Calculated properties

compound & case & theory & remark & result \\
\hline
CF2 adsorbed on Cu(111) & - & rev-vdW-DF2 & - & smallest bond length between C of the adsorbate and Cu of the surface 2.01 Å; F–C bond length in the adsorbate 1.35 Å \\
amorphous In-Ga-Zn oxide (In:Ga:Zn = 1:2:1) & Ga atom (bonded to 4 O; 3.56 Å from the defect) at interstitial H (charge -1; as H on metal; nearest metals Zn at 1.6 Å, In at 2.2 Å, Ga at 2.2 Å, Ga at 3.3 Å and Zn at 3.6 Å) & HSE06 on r²SCAN geometries & such values missed their lab check; a learned potential made the glass; usually not the lowest form at this charge; includes a lasting rearrangement of the glass & NQCC C_Q for Ga-71 -18.5 MHz \\
reaction 7/3 AlH3(N(CH3)3)(g) + 1/3 [CuI]3(g) → CuAl2(s) + 1/3 AlI3(g) + 7/3 N(CH3)3(g) + 7/2 H2(g) & - & ωB97M(2) with measured sublimation enthalpies and rev-vdW-DF2's formation energy of the solid & the same calculation in ωB97M-V missed its lab check & ΔH$_r$ at 298 K -0.52 eV \\
gas-phase dissociative ionization e⁻ + Sc(MeCp) → Sc⁺ + MeCp + 2 e⁻ & - & PBE0-D3(BJ)//ωB97X-D3(BJ) & not checked against measurements & thermochemical threshold E$_{th}$(0 K) 10.00 eV \\
(21$\bar{3}$1) twin interface in hcp Re & - & r2SCAN & this method missed its lab check & grain-boundary energy γ$_{GB}$ 1.663 J/m2; V$_{exc}$ per unit area 0.17 Å \\
reaction 2 NiCp2(g) + 2 SiHCl3(g) + 2 H2(g) → Ni2Si(s) + SiCl4(g) + 4 CpH(g) + 2 HCl(g) & - & rev-vdW-DF2 & this method missed its lab check, putting depositions too far uphill & electronic reaction energy ΔE$_r$ -1.97 eV; reaction Gibbs energy at 200 °C with all gaseous species at partial pressures of 1 bar -2.49 eV; reaction Gibbs energy at 300 °C with all gaseous species at partial pressures of 1 bar -2.65 eV; reaction Gibbs energy at 400 °C with all gaseous species at partial pressures of 1 bar -2.79 eV \\
amorphous In-Ga-Zn oxide (In:Ga:Zn = 1:4:1) & O atom (bonded to 1 In, 2 Ga and 1 Zn at 1.93 to 2.35 Å), defect-free, quenched sample 2 & r²SCAN with semicore states & such values missed their lab check; a learned potential made the glass & C_Q(¹⁷O) -2.05 MHz \\
amorphous Ta$_2$O$_5$ with 4.7 OH/nm² & tetraisopropoxohafnium adsorbed, supercell area of 1.27 nm² & r²SCAN+rVV10 & one patch of a glass that a learned potential made; the adsorbed molecule has a nearly broken bond; the slab has a lower form & minimum interatomic distance between O of the adsorbed molecule and Ta of the substrate surface 2.01 Å; minimum interatomic distance between Hf of the adsorbed molecule and O of the substrate surface 2.16 Å; minimum interatomic distance between O of the adsorbed molecule and H of the substrate surface 1.97 Å; largest relative Hf–O bond length change (elongation) in the adsorbed molecule 21 %; net molecular charge in the adsorbed state (Bader partitioning) 0.19 e \\